DFT results

According to PBE, iron incorporated on the cobalt sublattice in TaCo2 (Fd-3m, cubic) (sublattice concentration 1/16) has an average DOS within approximately ±0.4 eV of the Fermi level of 1.355 states/eV per atom, a spin polarisation in the vicinity of the Fermi level of -13.12 % and a maximum spin magnetic moment on a single atom of 1.663 Bohr magnetons.
At the PBEsol level, Cd substituting for Au in SrAuSi3 (I4mm) (under +0.75% of biaxial strain in the (001) plane (on the ordered crystal's own axes), 1 in 9) shows an average DOS within approximately ±0.4 eV of the Fermi level of 0.251 states/eV per atom.